DFT results

r2SCAN+U gives tetragonal Tl2MnCl5 (P4/mmm) a crystallographic density Dx of 4.54 g/cm3 and an energy relative to the most stable decomposition products of 56 meV per atom.